| compound | symmetry | system | method | remark | result |
|---|---|---|---|---|---|
| Ge₃N₄O₃Y₂ | P4̄2₁m, #113 | - | HSEsol | - | calculated E_gap 3.69 eV |
| I₆InSr₂Tl | R3, #146 | neutral iodine self-interstitial (Iᵢ), 30-atom cell | DFT (LDA) | - | total spin magnetic moment of the cell 0.989 μ_B; maximum local spin moment 0.304 μ_B |
| Ge₃Pd₂Sc₂ | Cmcm, #63 | - | DFT-PBEsol | without LO-TO splitting | highest optical phonon frequency at Γ 299 cm⁻¹ |
| Co₃NiPt₄(100) | I4/mmm, #139 | 7.5 Å film | DFT-PBEsol | - | γ_surf 2.55 J m⁻² |
| Al₆NiZn₂ | P6̄2m, #189 | - | DFT-HSE06 | - | electronic density of states near the Fermi level (within about 0.2 eV) 0.230 states/eV per atom |
| RuRh2 | P-3m1 | (11-20) surface, 5.3 Å film | BLYP | - | work function φ 4.20 eV |
| P₂Pt₄Sb₄Sr | Cc, #9 | - | PET-OMat-S (machine-learned potential) | - | ΔHf -0.62 eV per atom |
| Nb2CSe2 | P-3m1 | neutral Nb interstitial, 35-atom cell, from the pure elements | DFT (LDA) | doubtful: it includes the strain energy of another functional's geometry | energy of formation 0.91 eV |
| InLaZn₂ | - | (001) surface slab, about 8 Å thick (on the ordered crystal's own axes), with Sn for the outermost In | BEEF-vdW | - | electronic density of states near the Fermi level (within about 0.2 eV) 0.352 states/eV per atom |
| GeO₈Ti₃ | P2, #3 | neutral titanium vacancy (V_{Ti}) (site 1 of 3), 24-atom cell | rMS-RPBEl | - | total spin magnetic moment of the cell 4 μ_B; maximum local spin moment 0.659 μ_B |
| Sr2FeNiO6 | Fm-3m | neutral O vacancy, 40-atom cell | DFT-PBEsol | - | maximum local spin moment 2.521 μ_B |
| Li3Hg2In3Se3S5 | P1 | - | DFT-r2SCAN | - | CBM effective mass 0.20 m_0 |
| Ag₂CdS₃SeSn | Cm, #8 | - | DFT-HSE06 | - | ΔHf -0.44 eV per atom |
| Cu₃Ga₂Y | Cmmm, #65 | silver incorporated on the copper sublattice (Ag_{Cu}) (8-fold site), 1 in 18 | DFT-PBEsol | - | ΔE_sub 0.41 eV |
| RuTa₃(110) | Fm3̄m, #225 | 6.8 Å film | DFT-HSE06 | - | work function φ 4.70 eV |
| ordered In₀.₆Ga₀.₄Te(100) | C2/m, #12 | 10.9 Å film | DFT-r2SCAN | - | avg. NN distance rNN 2.909 angstrom; slab thickness between the outermost nuclei 10.77 angstrom; shortest nearest-neighbor distance 2.733 angstrom |
| ordered AlP₀.₂Sb₀.₈(112̄0) | R3m, #160 | 4.3 Å film | HISS | - | valence band maximum below the vacuum level 5.98 eV |
| ordered Mg₀.₂Cd₀.₈S₀.₆Se₀.₄ | Cm, #8 | manganese incorporated on the cadmium sublattice (Mn_{Cd}) (next to 4 Se), 1 in 12 | B3PW91 | - | calculated maximum gap around the Fermi energy 1.958 eV; calculated electronic gap between occupied and empty levels 1.958 eV; total spin magnetic moment of the cell 5 μ_B; maximum local spin moment 4.432 μ_B |
| Ni₃YZn₂ | Cmmm, #65 | neutral yttrium self-interstitial (Yᵢ), 36-atom cell, from the pure elements | DFT (LDA) | doubtful: it includes the strain energy of another functional's geometry | energy of formation 2.20 eV |
| Y5RhPd4 | P4/mmm | - | PET-OMat-S (machine-learned potential) | - | mean atomic volume 21.4 A^3/atom |
| molybdenum monoboride | Pnma, #62 | - | PBEsol+DMFT | - | maximum dynamically screened moment of a d shell in the paramagnetic state 0.104 μ_B; largest instantaneous d-shell moment m_inst 1.724 μ_B; quasiparticle mass renormalization 1.096 |
| C₃Mo₅N₄Ta₂ | P6̄m2, #187 | boron incorporated on the carbon sublattice (B_{C}) (next to 3 Mo and 3 Ta), 11.1% B | DFT-PBEsol | - | electronic density of states near the Fermi level (within about 0.4 eV) 0.429 states/eV per atom |
| In₂IrO₆(100) | Pnnm, #58 | 10.0 Å film | DFT-PBEsol | - | work function φ 6.33 eV |
| ordered In₀.₈Ga₀.₂P₀.₂Sb₀.₈ | Cm, #8 | - | DFT-HSE06 | - | calculated E_gap 0.36 eV |
| InMg₁₂Sn₃ | P4/mmm, #123 | - | DFT-PBEsol | - | electronic density of states near the Fermi level (within about 0.4 eV) 0.357 states/eV per atom |
| Al₃RuSc₃Sn₂(101̄0) | P6̄2m, #189 | 12.0 Å film | DFT-r2SCAN | - | avg. NN distance rNN 2.677 angstrom; slab thickness between the outermost nuclei 10.40 angstrom; shortest nearest-neighbor distance 2.563 angstrom |
| zirconium orthogermanate(110) | I4₁/amd, #141 | 4.7 Å film | DFT-PBEsol | - | γ_surf 1.14 J m⁻² |
| Ga2Al2N3As | Cm | neutral Ga vacancy (site 4 of 4), 32-atom cell | DFT-PBEsol | doubtful: it relaxed to a cell whose proportions differ from the given one's by over 8% | electronic density of states near the Fermi level (within about 0.4 eV) 0.105 states/eV per atom |
| caesium octahydrotriborate | Cmcm, #63 | - | DD-RSH-CAM | - | calculated maximum gap around the Fermi energy 9.042 eV; calculated electronic gap between occupied and empty levels 9.042 eV |
| CdZn2S3 | R3m | neutral S interstitial, 24-atom cell | DFT-r2SCAN | - | displacement d_max of the most displaced host atom 1.072 angstrom |
| Cd₂SSe₂Zn | P3m1, #156 | aluminum incorporated on the zinc sublattice (Al_{Zn}), 1 in 4 | DFT-r2SCAN | - | a 4.182 angstrom; cell parameter along the c axis 10.32 angstrom; average of the 4 shortest interatomic distances from the doping site 2.429 angstrom; change in cell volume per atom 1.845 % |
| Mg2Zn4S3Se3 | Pm | Br substituting for Se (site 3 of 3), 1 in 6 | DFT-r2SCAN | - | ΔE_sub 1.77 eV |